Cs₂OsO₂F₄ (C2/m), neutral interstitial fluorine (Fᵢ), supercell size: 36 atoms by r2SCAN → M_tot per cell 1 Bohr magnetons
In₂Ga₅Sb₇ (R3m), neutral gallium monovacancy (VGa) (site 4 of 5), supercell size: 42 atoms by r2SCAN (remark: doubtful: the moment doesn't fit the electron count, so bands are partly filled on this k-mesh) → M_tot per cell 0.685 Bohr magnetons, highest spin magnetic moment among all atomic sites 0.112 Bohr magnetons
CoPd6Zn (P4/mmm), neutral Co-on-Zn antisite, 32-atom cell by r2SCAN → M_tot per cell 16.54 Bohr magnetons, highest spin magnetic moment among all atomic sites 2.312 Bohr magnetons
Ga₅Al₂As₆Sb (R3m), neutral gallium monovacancy (VGa) (site 4 of 5), supercell size: 42 atoms by r2SCAN+D3(BJ) (remark: doubtful) → M_tot per cell 0.991 Bohr magnetons
Mn₂CoAl (F4̄3m), manganese-site gallium (GaMn) (next to 4 Co and 4 Mn), 1-in-16 replacement by r2SCAN+rVV10 → M_tot per cell 60 Bohr magnetons, highest spin magnetic moment among all atomic sites 3.628 Bohr magnetons
Cd2Zn5S7 (R3m), neutral H interstitial, 42-atom cell by LDA (remark: doubtful: the moment doesn't fit the electron count, so bands are partly filled on this k-mesh) → M_tot per cell 0.867 Bohr magnetons, highest spin magnetic moment among all atomic sites 0.285 Bohr magnetons
SrBiSe2F, Si substituting for Bi in a sheet, 1 in 4 by optPBE-vdW (remark: doubtful: the moment doesn't fit the electron count, so bands are partly filled on this k-mesh) → M_tot per cell 0.869 Bohr magnetons, highest spin magnetic moment among all atomic sites 0.189 Bohr magnetons
ordered Na₀.₅Li₀.₅BaH₃ (P4/mmm), sodium-site calcium (CaNa), 1-in-4 replacement by r2SCAN (remark: doubtful) → M_tot per cell 0.184 Bohr magnetons, highest spin magnetic moment among all atomic sites 0.010 Bohr magnetons
stannite Cu2CdSiTe4 (I-42m), Ta substituting for Cd, 20% Ta by DSH → M_tot per cell 1 Bohr magnetons, highest spin magnetic moment among all atomic sites 0.990 Bohr magnetons
ordered PbSe₀.₅Te₀.₅ (P4/nmm), neutral lead-on-selenium antisite defect (PbSe), supercell size: 32 atoms by r2SCAN (remark: doubtful: the moment doesn't fit the electron count, so bands are partly filled on this k-mesh) → M_tot per cell 1.333 Bohr magnetons, highest spin magnetic moment among all atomic sites 0.367 Bohr magnetons
ilmenite-type lithium metaniobate, oxygen-site phosphorus (PO), 1-in-24 replacement by PBEsol → M_tot per cell 1 Bohr magnetons, highest spin magnetic moment among all atomic sites 0.379 Bohr magnetons
BaHfS₃ (barium hafnium sulfide) (R3̄c), neutral sulfur monovacancy (VS), supercell size: 30 atoms by PBEsol (remark: doubtful) → M_tot per cell 0.413 Bohr magnetons, highest spin magnetic moment among all atomic sites 0.028 Bohr magnetons